amorphous SiO₂/largely crystalline HfO₂ with an oxide layer of Ac (dose 3.6×10¹⁴ cations/cm²); r²SCAN with HSE06's opening (remark: a learned potential made the glass; this method failed its lab check); calculated VBM-to-CBM gap of the slab: 4.969 eV
Au(111) on Zr-ended Zr2SnC(0001) (211 MAX structure); r²SCAN+rVV10 (remark: this method failed its lab check); work of separation W_sep: 3.96 J m⁻²; work of adhesion (limited to the metal's work of cohesion): 2.45 J m⁻²; angle of contact: 0 deg